Simulation summary

| compound | space group | case | theory | remark | result |
|---|---|---|---|---|---|
| substitutional Ru at a site 1.8 Å below the Rh(100) surface | - | - | rev-vdW-DF2 | - | height of Ru above the clean surface's top atoms -1.81 Å; displacement of Ru from the lattice site 0.02 Å; distance from Ru to the nearest Rh 2.62 Å; Bader charge of Ru 0.27 e; largest displacement of a host atom 0.01 Å |
| amorphous In-Ga-Zn oxide (In:Ga:Zn = 5:1:6) | - | Zn atom (bonded to 5 O; 3.45 Å from the defect) at an O vacancy (charge +2; the missing O was bonded to 2 In and 2 Zn; nearest metals Zn at 2.0 Å, Zn at 2.4 Å, In at 2.4 Å, In at 2.7 Å and Zn at 3.0 Å) | r2SCAN | not checked against measurements; a learned potential made the glass; without the cell's charged background, about 0.2 eV higher per unit of positive charge; with the core hole its sign may differ | initial-state Zn 1s binding-energy shift (relative to its element's mean in the defect-free film) -0.20 eV; initial-state Zn 1s binding-energy shift (relative to the same atom without the defect) -0.10 eV |
| gaseous NbI4 | - | name: niobium tetraiodide | r2SCAN-D4//ωB97X-D3(BJ) | not checked against measurements | vertical ionization energy 6.89 eV; adiabatic ionization energy 7.00 eV; adiabatic electron affinity 2.87 eV |
| CH2CHCH2(ads) → CH2CHCH(ads) + H(ads) on Si-terminated CoSi2(111) | - | - | RPBE//rev-vdW-DF2 | the barrier may be too low, as DFT didn't follow the whole path | activation barrier from the adsorbed reactant 0.72 eV |
| W (110), bare | - | reaction Mo(C6H6)2 → C12H11Mo* + H* (by C-H scission) at a full inhibitor layer of aniline (bound by aniline → C6H6N* + ½ H2; 2.0 per nm²), less one molecule per cell,, 1.48 nm² periodic slab model | r2SCAN+rVV10 | not checked against measurements; an unconfirmed saddle | activation barrier (from the adsorbed state) 0.07 eV |
| ZrO2 in the tetragonal P42/nmc phase with 3.12% cerium substitution on the cation sublattice | - | fully relaxed Zr31CeO64 supercell, one special quasi-random structure | PBEsol | not checked against measurements | mean optical permittivity 5.67 |
| low-density amorphous structure of InGaZnO4 at 5.24 grams per cubic centimetre | - | O atom (bonded to 2 In and 1 Ga at 1.88 to 2.16 Å), pristine structure from quench run 8 | LAK on r2SCAN geometries | such values missed their lab check; a learned potential made the glass | quadrupole coupling C_Q of ¹⁷O 3.20 MHz |
| amorphous Ga2O3 | - | Ga atom (bonded to 5 O at 1.87 to 2.11 Å), defect-free, quenched sample 1 | r2SCAN with semicore states | such values missed their lab check; a learned potential made the glass | quadrupole coupling C_Q of ⁷¹Ga -16.7 MHz |
| a free-standing (111) film of 5 cation layers cut from monoclinic (P21/c) HfO2 | - | with 2 × (O replaced by 2 F) on each face per 49 Å² cell | r2SCAN+rVV10 | not checked against measurements; the k-mesh can miss a band edge | ionisation energy (mean of both faces) 8.55 eV; electron affinity (mean of both faces) 3.83 eV; theoretical band gap (counting any surface states) 4.7 eV |
| TiN(100) (clean surface) | - | tricarbonyl(trimethylenemethane)ruthenium adsorbed on a full inhibitor layer of methanethiol (bound by MeSH → CH3S* + ½ H2; 6.2 per nm²), in-plane cell area 1.78 nm², pressure of the gas 10 Pa | transition-state theory on rev-vdW-DF2//r2SCAN+rVV10 | not checked against measurements; with estimated vibrations | log10 of the equilibrium fractional coverage by the intact molecule, ignoring reactions (250 °C) -10.8 |
| non-crystalline In-Y oxide with In and Y in a 5:1 molar ratio | - | - | r2SCAN | a learned potential made the glass; not checked against measurements | share of Y atoms with coordination number 5 3 %; share of Y atoms with coordination number 6 28 %; share of Y atoms with coordination number 7 53 %; share of Y atoms with coordination number 8 15 % |
| monoclinic HfO2(010) between W(110) electrodes | - | W atom (bonded to 1 O at 2.02 Å and 9 W at 2.59 to 3.29 Å; in the electrode's outer plane) in a stack | r2SCAN | one small model of the interface | Bader charge of W (ground state) 0.42 e |
| siloxane-bridged (0001) surface of α-quartz SiO2, initially bare, after substitution of 2 Cl for each of 7.0 O atoms per nm² | - | in-plane supercell area: 1.44 nm2 | r2SCAN+rVV10 | a rebuilt layer, which a real surface needn't reach | highest occupied level of the slab's upper half (relative to vacuum) -8.28 eV; lowest unoccupied level of the slab's upper half (relative to vacuum) -1.69 eV |
| cubic Y2O3 | Ia-3 | F on O's site next to a vacancy of O, charge +1 | r2SCAN | such values missed their lab check | initial-state O 1s binding-energy shift from the perfect crystal (one atom 3.4 Å from the defect's centre) 0.38 eV; initial-state O 1s binding-energy shift from the perfect crystal (one atom 3.5 Å from the defect's centre, the 3rd highest in value of 3 sorts there) 0.29 eV; initial-state O 1s binding-energy shift from the perfect crystal (one atom 3.5 Å from the defect's centre, the 2nd highest in value of 3 sorts there) 0.35 eV; initial-state O 1s binding-energy shift from the perfect crystal (one atom 3.5 Å from the defect's centre, the highest in value of 3 sorts there) 0.45 eV; initial-state O 1s binding-energy shift from the perfect crystal (one atom 4.2 Å from the defect's centre, the lower in value of 2 sorts there) 0.25 eV; initial-state O 1s binding-energy shift from the perfect crystal (one atom 4.2 Å from the defect's centre, the higher in value of 2 sorts there) 0.33 eV |
| bare (001) surface of C54-TiSi2 | - | C atom (bonded to H, N and C, and to Si of the surface) of intact adsorbed pyrrole, adsorption density 0.64 nm⁻² | PBEsol ΔSCF on r2SCAN+rVV10 geometries | not checked against measurements; the thin slab distorts; the surface is metastable, as it has a lower form | core-level C 1s binding-energy shift (relative to C bonded to H, N and C in gaseous pyrrole, after adding the adsorbate-free surface's work function) -1.71 eV |
| the asymmetric 26.5° grain boundary (7 -12 4)/(-13 -6 2) (Σ19) in fcc Ir | - | - | r2SCAN | not checked against measurements | grain boundary energy 2.09 J/m² |
| gaseous TaI3 | - | name: tantalum triiodide | r2SCAN-D4//ωB97X-D3(BJ) | not checked against measurements; a ground state's spin is unsure; probably a little low, as the bonds to iodine come out too short | vertical electron affinity 1.68 eV |
| A-type La2O3 | - | vacant La site next to a vacant O site, charge -2, spin 1/2, on the O site with 4 La at a mean 2.39 Å, about Cs symmetry, nucleus: O with 4 La at 2.34 to 2.42 Å, 2.34 Å from the atom with the most spin, mean of 2 alike | HSE06 | - | principal ¹⁷O hyperfine value (smallest in size) -1.59 MHz; principal ¹⁷O hyperfine value (middle in size) -1.85 MHz; principal ¹⁷O hyperfine value (largest in size) -6.40 MHz; core-polarization part of the isotropic ¹⁷O hyperfine coupling 0.47 MHz |
| gaseous TiClBr3⁺ | - | doublet, cation of: tribromochlorotitanium | ωB97X-D3(BJ) | - | lowest Hirshfeld spin population on one Br atom 0.01; highest Hirshfeld spin population on one Br atom 0.51 |
| the reaction cyclo[C(CH2CH3)(SiI)CHCHCHCH]* → (EtCp)* + SiI* on Si-terminated IrSi(011) (axes b < a < c) | - | - | r2SCAN+rVV10//rev-vdW-DF2 | not checked against measurements; an adsorbate has partly split | reaction energy (each species adsorbed separately) 0.20 eV |
| bilayer of WSSe (S-W-Se from the bottom) on WSSe (Se-W-S from the bottom) midway between AbA BcB and AbA CaC stacking | - | planes listed from the bottom, A/B/C for anions, doped via symmetric top and back gates, Fermi-Dirac smearing of 300 K, atomic coordinates frozen | r2SCAN+rVV10 | not checked against measurements | electronic free energy relative to AbA BcB stacking with 3×10¹³ holes per cm² 16.17 meV per unit cell; electronic free energy relative to AbA BcB stacking with 1×10¹³ holes per cm² 15.63 meV per unit cell; electronic free energy relative to AbA BcB stacking with 0.3×10¹³ holes per cm² 15.37 meV per unit cell; electronic free energy relative to AbA BcB stacking with no carriers 15.25 meV per unit cell; electronic free energy relative to AbA BcB stacking with 0.3×10¹³ electrons per cm² 15.27 meV per unit cell; electronic free energy relative to AbA BcB stacking with 1×10¹³ electrons per cm² 15.29 meV per unit cell |
| gaseous WF5(NHMe) | - | name: pentafluoro(methylamido)tungsten | ωB97M-V without VV10//ωB97X-D3(BJ) | not checked against measurements | mean static electronic polarizability 10.5 Å³ |
| bare Si0.5Ge0.5(100), with buckled dimers (p(2×2)) | - | O atom (bonded to H and C, and to Si of the surface) of intact adsorbed MeOH, coverage 0.82 per nm² | r2SCAN ΔSCF on r2SCAN+rVV10 geometries | one random arrangement of the alloy; less sure, as electrons probably drifted into a level that the hole pulls down | core-level O 1s binding energy (from the vacuum level of the adsorbate-free surface, calibrated to one measured line) 539.72 eV |
| epitaxial Pt monolayer with the in-plane lattice constant of its Ru(0001) substrate | - | - | RPBE | the added element's arrangement is assumed | work function 5.3 eV |